Simulation summary

SrScSn (space group Pnma, #62)
functional: r2SCAN meta-GGA
formation energy per atom: -0.64 eV/atom

K3(SeO4)F (space group I4/mcm, #140)
functional: r2SCAN meta-GGA
formation energy per atom: -1.86 eV/atom

SrCo4As12 (space group Im-3, #204)
functional: r2SCAN meta-GGA
formation energy per atom: -0.35 eV/atom

TlMgRu2O8 (space group C2/m, #12)
functional: r2SCAN meta-GGA
formation energy per atom: -1.19 eV/atom

Cr3Nb6O11 (space group P-3m1, #164)
functional: r2SCAN+U
formation energy per atom: -2.31 eV/atom

Ti3Ni2Rh (space group P4/mmm, #123)
functional: r2SCAN meta-GGA
formation energy per atom: -0.49 eV/atom

Cs3Tl(SeO3)2 (space group P-3m1, #164)
functional: r2SCAN meta-GGA
formation energy per atom: -1.42 eV/atom

Sc2Zn2Ga (space group C2/m)
functional: r2SCAN meta-GGA
formation energy per atom: -0.46 eV/atom